Computed values

Al2NiPt (I-4m2, no. 119) / r2SCAN / ΔH_f: -0.8 eV atom⁻¹
Cu5Ag (R32, no. 155) / PET-OMat-S (machine-learned potential) / ΔH_f: 0.1 eV atom⁻¹
ReMoTiTe6 (P3m1, no. 156) / LDA (remark: doubtful: it includes the strain energy of another functional's geometry) / ΔH_f: -0.2 eV atom⁻¹
Ni9Fe2Ge (P4/mmm, no. 123) / r²SCAN+rVV10 / ΔH_f: -0.2 eV atom⁻¹
NbMoSiC3 (P3m1) / PET-OMat-S (machine-learned potential) / ΔH_f: 0.2 eV atom⁻¹
C6ClI2N3O6 (C2, no. 5) / N12 (remark: doubtful: it includes the strain energy of another functional's geometry) / ΔH_f: 0.0 eV atom⁻¹
GaSH (P1, no. 1) / LDA (remark: doubtful: it includes the strain energy of another functional's geometry) / ΔH_f: -0.5 eV atom⁻¹
ordered Mg0.5Hg0.5BeTe2 (R3m, no. 160) / r2SCAN / ΔH_f: -0.5 eV atom⁻¹
TlSrO6I (P312, no. 149) / HSE06 / ΔH_f: -1.1 eV atom⁻¹
double perovskite CoFeLa2O6 (R-3, no. 148) / PBEsol / ΔH_f: -2.5 eV atom⁻¹
Pt9MnHf2 (I4/mmm, no. 139) / PBEsol (remark: not the ground state) / ΔH_f: -0.8 eV atom⁻¹
ScBaB2O6 (R-3, no. 148) / SevenNet-0 (machine-learned potential) / ΔH_f: -2.8 eV atom⁻¹